First-principles data

formula & symmetry & case & functional & remark & result \\
\hline
Ca2Pd3Si & R-3m & - & HISS & - & mean atomic volume 18.4 A^3/atom \\
SnGe & Pmna & - & DFT-HSE06 & doubtful: the k-mesh, or the interpolation on it, may be too coarse & density of states within about 0.2 eV of the Fermi energy 0.032 states/eV per atom \\
Ba3CoN2O & P4/mmm & - & DFT-r2SCAN & without LO-TO splitting & ω_max(Γ) 719 cm⁻¹ \\
Ir2Co5NiGe4 & Fmm2 & - & SevenNet-0 (machine-learned potential) & - & mean atomic volume 12.8 A^3/atom \\
LuYInGa & P4mm & - & rSCAN & doubtful & density of states within about 0.2 eV of the Fermi energy 0.539 states/eV per atom; avg. Fermi velocity vF 4.790 10⁵ m/s \\
SnSiS2Se2 & C2 & - & DFT-PBEsol & - & hole conductivity effective mass (directional harmonic mean) 0.626 m_0; Hill-averaged shear modulus GH 11.20 GPa; VRH Young's modulus 27.81 GPa; Hill-averaged Poisson ratio 0.241; speed of sound (longitudinal, polycrystalline) 2.914 km/s \\
Pb3SnS4 & R-3m & same cell size and shape as Pb3SnSe4 & TPSSh & - & calculated band gap Eg 0.91 eV \\
Ca2AsP3N8 & P1 & - & DFT-r2SCAN & - & mean atomic volume 12.2 A^3/atom \\
SrSnN2O8 & C2/m & - & r2SCAN+D3(BJ)-ATM & - & wavenumber of the lowest-lying optical phonon at the Brillouin zone centre (negative if imaginary) -114.7 cm⁻¹; direction-averaged optical dielectric constant 3.210; n∞ (orientational average) 1.792 \\
BaPbMgO2Br2 & Cm & - & DFT-HSE06 & - & calculated smallest direct gap 3.797 eV \\
CdHgSTe & Cm & - & DFT-r2SCAN & - & mean atomic volume 30.2 A^3/atom \\
SrAuZn2Ga & Imm2 & - & PET-MAD-S 1.6 (machine-learned potential) & - & bulk modulus K 65 GPa \\
Nb3MoRu2 & Cmmm & under biaxial strain of -0.75% in the (001) plane & DFT-r2SCAN & - & a 4.450 Å; length of lattice vector b 13.38 Å; c 3.205 Å; D_calc 10.04 g/cc; average nearest-neighbor distance 2.730 Å; shortest Nb nearest-neighbour distance 2.718 Å \\
PdCuGa4 & P4/mmm & - & DFT-r2SCAN & - & ρλ product along [001] 10.51 10⁻¹⁶ Ω m² \\
SbAuNiSn & P3m1 & - & DFT-PBEsol & - & elastic Debye temperature θD 236.1 K \\
Si3Ge7 & R3m & +2% biaxial strain in the (0001) plane & DFT-HSE06 & - & calculated smallest direct gap 0.702 eV; E_strain 10.44 meV per atom; average in-plane stress (tensile positive) 3.660 GPa \\
RbLiI2O6 & Pm & - & HSE12s & - & bulk modulus K 12 GPa \\
InAl3P2Sb2 & P3m1 & - & WC & doubtful: the gap is so narrow that the bands may be inverted & hole conductivity effective mass (directional harmonic mean) 0.223 m_0 \\
NaAuCdSiS2Se2 & P1 & - & r2SCAN+D3(BJ) & - & formation enthalpy -0.70 eV/atom \\
Sc2LaNi & P4mm & - & DFT-PBEsol & - & ⟨ρλ⟩ (orientational average) 15.20 10⁻¹⁶ Ω m²; basal-plane resistivity scaling figure of merit (ρ0λ) 12.82 10⁻¹⁶ Ω m²; ρλ product along [001] 24.14 10⁻¹⁶ Ω m²; Hill-averaged Poisson ratio 0.351; speed of sound (longitudinal, polycrystalline) 4.023 km/s; polycrystalline shear wave velocity 1.927 km/s \\
eta-Ti3N2 & - & at 5 gigapascals & DFT-HSE06 & - & calculated band gap Eg 0.00 eV \\
Sr2Ru4Si2AsP & Amm2 & uniaxially strained by -2% along [010] & MACE-MPA-0 (machine-learned potential) & - & mean atomic volume 18.5 A^3/atom \\
HgZn3S2Se2 & Pm & +3% uniaxial strain along [100] & DFT-PBEsol & - & calculated band gap Eg 0.63 eV \\
RuZnGa2 & P4/mmm & - & DFT-r2SCAN & doubtful: it relaxed to a cell whose proportions differ from the given one's by over 8% & density of states within about 0.2 eV of the Fermi energy 0.518 states/eV per atom; avg. Fermi velocity vF 5.626 10⁵ m/s; Hill-averaged shear modulus GH 51.75 GPa; VRH Young's modulus 139.7 GPa; elastic tensor component C11 202.9 GPa; elastic tensor component C12 123.8 GPa \\